Compound & System & Functional & Remark & Result \\
\hline
a single Mo adatom on α-cristobalite SiO2(101) with 4.9 NH2 per nm² & unreacted with the surface & HSE06+D3(BJ)//r²SCAN+rVV10 & the same calculation in r2SCAN+rVV10 missed its lab check; the program warned about an electronic state; the surface is metastable, as it has a lower form & single-atom adsorption strength relative to the gas-phase atom (higher = more strongly bound) 0.67 eV \\
a-InGaZnO$_{4}$ (low density, 5.53 g/cc) & O atom (bonded to 2 In and 2 Zn; 2.68 Å from the defect) at an O vacancy holding one H (charge +1; as H on metal; the missing O was bonded to 3 In and 1 Ga; nearest metals Ga at 1.9 Å, In at 2.3 Å, In at 2.4 Å, In at 2.5 Å and In at 3.0 Å) & r2SCAN meta-GGA & not checked against measurements; a learned potential made the glass; without the cell's charged background, about 0.2 eV higher per unit of positive charge; with the core hole its sign may differ & O 1s binding energy shift in the initial-state approximation, relative to the O mean in the pristine film 0.15 eV; O 1s binding energy shift in the initial-state approximation, relative to the same atom without the defect 0.34 eV \\
pristine ruthenium (0001) substrate & N atom (bonded to 2 H and C, and to Ru of the surface) of intact adsorbed MeNH2, coverage 0.99 per nm² & PBEsol ΔSCF on r²SCAN+rVV10 geometries & not checked against measurements & core-level N 1s binding-energy shift (relative to N bonded to 2 H and C in gaseous MeNH2, after adding the adsorbate-free surface's work function) -0.16 eV \\
unsupported 8-cation-layer (110) slab cleaved from ferroelectric o-HfO$_{2}$ (Pca21) & polar axis c, with 5 H2O taken up on each face per 36 Å² cell & r²SCAN+rVV10 & not checked against measurements; some molecules are loosely bound and turn easily; sensitive to the arrangement of H & d_1,2 (cation layers numbered from the higher-E$_{vac}$ surface) 1.583 angstrom; d_2,3 (cation layers numbered from the higher-E$_{vac}$ surface) 2.029 angstrom; d_3,4 (cation layers numbered from the higher-E$_{vac}$ surface) 1.590 angstrom; d_4,5 (cation layers numbered from the higher-E$_{vac}$ surface) 2.034 angstrom; d_5,6 (cation layers numbered from the higher-E$_{vac}$ surface) 1.591 angstrom; d_6,7 (cation layers numbered from the higher-E$_{vac}$ surface) 2.026 angstrom \\